{"formula": "monoclinic HfO2", "sg": "P21/c", "case": "W on Hf's site next to a vacancy of O, on the O site with 3 Hf neighbours at a mean 2.08 Å, net spin 2 μB at charge -2 and 1 μB at charge -3", "xc": "r2SCAN + one-dimensional multiphonon theory with HSE06 coupling", "remark": "the spin is unsure; other routes probably dominate; such values missed their lab check badly, and real capture can be far faster", "electron-capture cross section of the -2 charge state at 300 K, direct multiphonon process [cm²]": 4.3e-21}